Simulation summary

α-AlF3(01-12) with a single AlF3 ad-unit, ligand transfer F* + SnCl4 → Cl* + SnFCl3, which hands Cl to the added Al atom (originally bonded to 5 F), 1.92 nm² cell
functional: r²SCAN+rVV10
d_Cl-Al (new bond, product): 2.06 angstrom